First-principles data

At the rev-vdW-DF2 level, the reaction SiHCl3* → SiCl3* + H* on Si-terminated Mo3Si(110) precovered with 3.7 PF3 per nm² (1.35 nm² cell) shows a breaking Si-H bond distance at the TS of 1.65 Å, a ν‡ (magnitude of the imaginary frequency, fixed slab) of 131 cm⁻¹, a Bader charge on the adsorbate in the transition state (net) of -0.13 e and a ΔZPE‡ (forward) of -0.05 eV. At the rev-vdW-DF2 level, SiH3N(CH3)2* → SiH2N(CH3)2* + H* on Si-terminated RhSi(011) (MnP type, b < a < c) with 7.6 Cl nm⁻² preadsorbed (1.58 nm² of surface per periodic cell) (remark: the layer rearranges into a higher form than its reference, and a lower one may exist) shows a breaking Si-H bond distance at the TS of 2.09 Å, a ν‡ (magnitude of the imaginary frequency, fixed slab) of 371 cm⁻¹, a Bader charge on the adsorbate in the transition state (net) of 0.19 e and a ΔZPE‡ (forward) of -0.06 eV. At the rev-vdW-DF2 level, the bond scission step SiH3Cl* → SiH2Cl* + H* on the Co/Si-terminated (100) facet of CoSi at an initial coverage of 8.5 Cl* per nm² (1.17 nm² of surface per periodic cell) (remark: the surface itself rearranges) shows a breaking Si-H bond distance at the TS of 1.98 Å, a ν‡ (magnitude of the imaginary frequency, fixed slab) of 386 cm⁻¹, a Bader charge on the adsorbate in the transition state (net) of 0.01 e and a ΔZPE‡ (forward) of -0.04 eV. According to rev-vdW-DF2, the dissociation of adsorbed Si2H6 into adsorbed SiH3SiH2 and adsorbed H on the Si-terminated (011) surface of IrSi (b < a < c setting) precovered with 8.9 Cl per nm² (1.57 nm² of surface per periodic cell) has a breaking Si-H bond distance at the TS of 1.63 Å, a ν‡ (magnitude of the imaginary frequency, fixed slab) of 72 cm⁻¹, a Bader charge on the adsorbate in the transition state (net) of 0.16 e and a ΔZPE‡ (forward) of 0.01 eV.